| formula | case | theory | remark | log10 uptake rate ratio (bare Si to SiO2) at 400 °C | log10 uptake rate ratio (bare Si to SiO2) at 500 °C |
|---|---|---|---|---|---|
| bare Si(100), with buckled dimers (p(2×2)) versus amorphous SiO2 with 4.1 OH per nm² | initial uptake of methylsilane with no inhibitor, precursor at 10 Pa | transition-state theory on HSE06-D3(BJ)//r²SCAN+rVV10 (no better than guessing on published processes) | r2SCAN+rVV10 missed its lab check on sticking probabilities; first steps on ideal surfaces, not a film's selectivity; one patch of a glass that a learned potential made; the slab has a lower form; this approach missed its lab check on selectivity; uptake on bare Si may be too low | 10.6 | 9.2 |